DFT results

Within PET-OMAD-S (machine-learned potential), Al1 V1 (space group P21/m, no. 11) (remark: without LO-TO splitting) is found to have a highest Γ-point phonon frequency of 375 1/cm.